DFT results

We ran HSEsol on NaLiSe2 in P-3m1, #164 (remark: doubtful: it includes the strain energy of another functional's geometry) and found that its energy relative to the P63/mmc order is -10.28 meV/atom. When CrWN2 in P3m1, #156 (P3m1-ordered, unlike-pair fraction 6%) is calculated with PBEsol (remark: doubtful: it includes the strain energy of another functional's geometry), the energy relative to the P63/mmc order is 48.53 meV/atom.